* Ca5Ga2N4 (space group P21/c), Sc substituting for Ca (site 3 of 3), 1 in 20: MACE-MPA-0 (machine-learned potential) energy of substitution -1.0 eV
* SrMgO2 (space group P3121): r²SCAN ΔE_f -2.8 eV atom⁻¹
* NbW (space group Fd-3m, #227), (111) facet, thickness t = 14.8 Å: HISS (remark: doubtful: it includes the strain energy of another functional's geometry) surface energy per unit area 3.4 J m-2
* Ca6LaTe8 (space group I4/mmm, #139), H_i^{×}, 30-atom cell, chemical potentials of the pure elements: r²SCAN+SOC (remark: doubtful: it includes the strain energy of another functional's geometry) formation enthalpy 0.2 eV
* In2Al2P3As (space group P3m1, #156), V_In^{×} (site 2 of 2), 32-atom simulation cell: r²SCAN (remark: doubtful: the moment doesn't fit the electron count, so bands are partly filled on this k-mesh) calculated largest energy gap near the Fermi level 1.338 eV, calculated gap between the highest occupied and lowest unoccupied levels 0.000 eV
* SnGeC2 (space group P-4m2, #115): HSE06 calculated energy band gap 2.0 eV
* Mg2VO4 (space group Fd-3m, #227): r²SCAN DOS within ~0.4 eV of E_F 0.366 states/eV per atom, spin polarization near E_F 100 %, highest spin magnetic moment among all atomic sites 1.023 μB
* Hg3S2Se (space group Cc, #9): SevenNet-l3i5 (machine-learned potential) ΔE_f -0.2 eV atom⁻¹